{"formula": "electron-impact ion-pair formation from gas-phase NbBr3 giving NbBr2⁺ and Br⁻", "xc": "PBE0-D3(BJ)//ωB97X-D3(BJ)", "remark": "not checked against measurements", "thermochemical threshold energy at 0 K [eV]": 8.29}
{"formula": "gas-phase ion-pair formation e⁻ + Se(SiMe3)Cl → Se(SiMe3)⁺ + Cl⁻ + e⁻", "xc": "ωB97M-V//ωB97X-D3(BJ)", "remark": "not checked against measurements", "thermochemical threshold energy at 0 K [eV]": 7.46}
{"formula": "the gas-phase dissociative ionization e⁻ + Ga(OAc) → Ga + OAc⁺ (rearranged) + 2 e⁻", "xc": "r2SCAN-D4//ωB97X-D3(BJ)", "remark": "not checked against measurements", "thermochemical threshold energy at 0 K [eV]": 12.44}
{"formula": "gas-phase dissociative ionization e⁻ + SiMe3(NiPr2) → SiMe3⁺ + NiPr2 + 2 e⁻", "xc": "B2GP-PLYP-D3(BJ)//ωB97X-D3(BJ)", "remark": "not checked against measurements", "thermochemical threshold energy at 0 K [eV]": 10.08}